DFT results

optB88-vdW//rev-vdW-DF2 run on reaction RuCp2* → Ru(Cp)* + (Cp)* on Ru(10-11) (remark: the same calculation in rev-vdW-DF2 missed its lab check; the saddle is mainly another motion than the bond's breaking) finished: activation barrier relative to the adsorbed reactant = 1.22 eV, E_TS − E(gas-phase reactant) = -0.05 eV
rev-vdW-DF2 run on the reaction Mo((CH3)3CN)2(N(CH3)2)2* → Mo((CH3)3CN)2(N(CH3)2)* + N(CH3)2* on Mo(110) precovered with 1.7 N(CH3)2 per nm², 1.75 nm² cell (remark: this method missed its lab check on clean surfaces' barriers) finished: activation barrier relative to the adsorbed reactant = 0.26 eV, E_TS − E(gas-phase reactant) = -3.81 eV, ΔΔE_TS (covered − clean, each vs. gas phase) = 0.15 eV